{"formula": "tetragonal ZnRhRuTi", "sg": "P4mm", "case": "neutral zinc-on-ruthenium antisite, vs. pure elements, 32 atoms/cell", "xc": "HSE", "remark": "doubtful: it includes the strain energy of another functional's geometry", "formation energy E_f [eV]": 0.2}
{"formula": "trigonal TiHf5C6", "sg": "P-3m1", "case": "neutral carbon vacancy defect (site 2 of 3), vs. pure elements, 36 atoms/cell", "xc": "GGA-PBEsol", "formation energy E_f [eV]": 0.8}
{"formula": "tetragonal Pd3CaSr2Sb4", "sg": "P-4m2", "case": "neutral palladium-on-antimony antisite (site 2 of 3), vs. pure elements, 30 atoms/cell", "xc": "GGA-PBEsol", "formation energy E_f [eV]": 0.6}
{"formula": "Ba4CaAl5Sn", "sg": "P-6m2", "case": "neutral Ba vacancy (14-fold site), 33-atom cell, from the pure elements", "xc": "BEEF-vdW", "remark": "doubtful: it includes the strain energy of another functional's geometry", "formation energy E_f [eV]": 1.6}
{"formula": "tetragonal Al2PtHf2", "sg": "P4/mbm", "case": "neutral interstitial platinum, vs. pure elements, 40 atoms/cell", "xc": "optB88-vdW", "remark": "doubtful: it includes the strain energy of another functional's geometry", "formation energy E_f [eV]": -1.5}
{"formula": "Sc3Ir2Cu", "sg": "Cmmm", "case": "neutral Sc vacancy (14-fold site), 24-atom cell, from the pure elements", "xc": "GGA-PBEsol", "formation energy E_f [eV]": 3.7}
{"formula": "orthorhombic Ga7AsSb6", "sg": "Imm2", "case": "neutral arsenic-on-antimony antisite (site 2 of 3), vs. pure elements, 28 atoms/cell", "xc": "GGA-PBEsol", "formation energy E_f [eV]": -0.2}
{"formula": "monoclinic Ga6N5Sb", "sg": "Pm", "case": "neutral gallium vacancy defect (site 4 of 6), vs. pure elements, 24 atoms/cell", "xc": "GGA-PBEsol", "formation energy E_f [eV]": 3.9}
{"formula": "trigonal ZrSSe", "sg": "P3m1", "case": "neutral sulfur vacancy defect (site 4 of 4), vs. pure elements, 36 atoms/cell", "xc": "r2SCAN+D3(BJ)", "formation energy E_f [eV]": 3.8}
{"formula": "La2FeGe4", "sg": "Amm2", "case": "neutral Ge vacancy (site 4 of 4), 35-atom cell, from the pure elements", "xc": "MACE-MPA-0 (machine-learned potential)", "formation energy E_f [eV]": 1.7}
{"formula": "monoclinic GaPtLa2", "sg": "P21/m", "case": "neutral gallium vacancy defect, vs. pure elements, 32 atoms/cell", "xc": "r²SCAN", "formation energy E_f [eV]": 1.3}
{"formula": "orthorhombic WRuO5", "sg": "Pmma", "case": "neutral oxygen vacancy defect (next to 2 Ru), vs. pure elements, 28 atoms/cell", "xc": "GGA-PBEsol", "formation energy E_f [eV]": 3.6}
{"formula": "V6IrAl", "sg": "Pm-3", "case": "neutral H interstitial, 32-atom cell, from the pure elements", "xc": "rev-vdW-DF2", "remark": "doubtful: it includes the strain energy of another functional's geometry", "formation energy E_f [eV]": -0.1}
{"formula": "orthorhombic Mo2Ti3Si3", "sg": "Amm2", "case": "neutral silicon vacancy defect (site 3 of 4), vs. pure elements, 32 atoms/cell", "xc": "r2SCAN+SOC", "remark": "doubtful: it includes the strain energy of another functional's geometry", "formation energy E_f [eV]": 3.6}
{"formula": "Ga3AlAs3Sb", "sg": "R3m", "case": "neutral Sb vacancy (next to 3 Al and 1 Ga), 48-atom cell, from the pure elements", "xc": "r2SCAN+D3(BJ)-ATM+SOC", "remark": "doubtful: it includes the strain energy of another functional's geometry", "formation energy E_f [eV]": 2.8}
{"formula": "tetragonal Si4CGe3", "sg": "P-4m2", "case": "neutral germanium vacancy defect (site 1 of 2), vs. pure elements, 64 atoms/cell", "xc": "LDA", "remark": "doubtful: it includes the strain energy of another functional's geometry", "formation energy E_f [eV]": 2.2}
{"formula": "triclinic CrBaP2O7", "sg": "P-1", "case": "neutral oxygen vacancy defect (site 3 of 7), vs. pure elements, 44 atoms/cell", "xc": "AM05", "remark": "doubtful: it includes the strain energy of another functional's geometry", "formation energy E_f [eV]": 4.0}
{"formula": "monoclinic In2NP", "sg": "Cm", "case": "neutral indium vacancy defect (site 1 of 6), vs. pure elements, 36 atoms/cell", "xc": "WC", "remark": "doubtful: it includes the strain energy of another functional's geometry", "formation energy E_f [eV]": 3.0}
{"formula": "monoclinic SnGe3SeTe3", "sg": "Pm", "case": "neutral germanium vacancy defect (site 2 of 3), vs. pure elements, 32 atoms/cell", "xc": "MACE-MPA-0 (machine-learned potential)", "formation energy E_f [eV]": 0.0}
{"formula": "rhombohedral Zr3C2", "sg": "R-3m", "case": "neutral carbon vacancy defect, in the carbon-rich limit, using a cell of 35 atoms", "xc": "r²SCAN", "formation energy E_f [eV]": 2.7}
{"formula": "orthorhombic potassium niobate", "case": "neutral niobium-on-potassium antisite, vs. pure elements, 30 atoms/cell", "xc": "MACE-MPA-0 (machine-learned potential)", "formation energy E_f [eV]": 2.7}
{"formula": "tetragonal BiPd6Mn", "sg": "P4/mmm", "case": "neutral bismuth vacancy defect, vs. pure elements, 32 atoms/cell", "xc": "HSE", "remark": "doubtful: it includes the strain energy of another functional's geometry", "formation energy E_f [eV]": 3.0}
{"formula": "rhombohedral Cu5Mg", "sg": "R32", "case": "neutral nitrogen in an interstitial position, in the magnesium-rich limit, using a cell of 24 atoms", "xc": "GGA-PBEsol", "formation energy E_f [eV]": 1.0}
{"formula": "Hf4NbC5", "sg": "C2/m", "case": "neutral C vacancy (site 1 of 3), 30-atom cell, from the pure elements", "xc": "GGA-PBEsol", "remark": "doubtful: it relaxed to a cell whose proportions differ from the given one's by over 8%", "formation energy E_f [eV]": 1.2}